Simulation summary

H1 Rb1 Se2 V2 [No. 123]; r²SCAN; largest atomic moment: 1.74 μB; magnetisation: 0.00 T; lead of parallel spins over the best other order: -367.8 meV per magnetic atom
VBr4 (vanadium(IV) bromide) [No. 10]; r²SCAN+rVV10 (remark: the magnetic order is undecided); largest atomic moment: 1.12 μB; magnetisation: 0.08 T; lead of parallel spins over the best other order: 1 meV per magnetic atom